Bi1 Ge1 Rh2 in Pmc2_1 was studied in r2SCAN meta-GGA, where its states at the Fermi level equals 0.18 per eV per atom.
Ag4 Po1 Se1 in Amm2 was studied in r2SCAN meta-GGA, where its states at the Fermi level equals 0.013 per eV per atom.
Within r2SCAN meta-GGA, Cu1 Ni2 Sc5 in I4/mcm is found to have a states at the Fermi level of 0.90 per eV per atom.
Within r2SCAN meta-GGA, Ca2 Ni5 Sb3 in Cmc2_1 is found to have a states at the Fermi level of 0.52 per eV per atom.
Within r2SCAN meta-GGA, Au1 Hf1 Zn1 in P6_3/mmc is found to have a states at the Fermi level of 0.39 per eV per atom.
Mg6RhBi2 in Immm was studied in r²SCAN+rVV10, where its states at the Fermi level equals 0.28 per eV per atom.
Ag1 Si2 Y2 in P4/mbm was studied in r2SCAN meta-GGA, where its states at the Fermi level equals 0.50 per eV per atom.
Pt5Cu6Au in Cmmm was studied in r2SCAN meta-GGA, where its states at the Fermi level equals 0.49 per eV per atom.
Within r2SCAN meta-GGA, Ca4 Cu1 Pd1 in C2/c is found to have a states at the Fermi level of 0.55 per eV per atom.
Mn1 Pd14 Ta1 in P4/mmm was studied in r2SCAN meta-GGA, where its states at the Fermi level equals 0.78 per eV per atom.
Within r²SCAN+rVV10, At1 C2 Sr2 in C2/c is found to have a states at the Fermi level of 0.52 per eV per atom.
Within r2SCAN meta-GGA, Ir1 La2 P2 Pd1 in P-6m2 is found to have a states at the Fermi level of 0.35 per eV per atom.
HfNi2P2 in P-3m1 was studied in r2SCAN meta-GGA, where its states at the Fermi level equals 0.51 per eV per atom.
Ge2 Ni1 Sr1 Zn1 in I-4m2 was studied in r2SCAN meta-GGA, where its states at the Fermi level equals 0.39 per eV per atom.
Within r2SCAN meta-GGA, Y3Ag2Ga4 in C2/m is found to have a states at the Fermi level of 0.41 per eV per atom.
Within r2SCAN meta-GGA, Hf3 Ni12 Sc1 in P4/mmm is found to have a states at the Fermi level of 0.23 per eV per atom.